TiAl$_3$ (I4/mmm, tetragonal), site-exchange disorder, D0₂₂, long-range order parameter S = 0.75 (S = 1 fully ordered, S = 0 random), ferromagnetic starting moments by PBEsol (remark: relaxed without spin) -> site-averaged absolute magnetic moment 0.00 μ_B, maximum magnitude of the on-site magnetic moment 0.00 μ_B
CoSi (P2$_1$3, cubic), N atoms dispersed at random in the lattice interstices, 6.2 for every 100 sites of the host lattice, starting from ferromagnetic order by PBEsol -> site-averaged absolute magnetic moment 0.00 μ_B, maximum magnitude of the on-site magnetic moment 0.00 μ_B